DFT results

* α-cristobalite SiO₂(101) carrying 4.9 Q3 silanols per nm², with 1.2 OH per nm² exchanged for Cl, 1.63 nm² surface cell: RPBE//r2SCAN+rVV10 modification-induced vacuum level shift, measured against the potential deep inside the slab 0.18 eV